First-principles data

r2SCAN+rVV10+SOC predicts that 2H-molybdenum ditelluride has a computed bandgap of 0.8 eV. Measurements on MoTe2 (P63/mmc) find a band gap of 1.0 eV (2H, bulk, indirect).

GGA-PBEsol gives Ta3AlB8 in P6/mmm, No. 191 a computed bandgap of 0.0 eV.

HLE17 gives AgPbBr3 in Pm, No. 6 a computed bandgap of 3.4 eV.

GGA-PBEsol gives InAlS2 in P-1 a computed bandgap of 0.4 eV.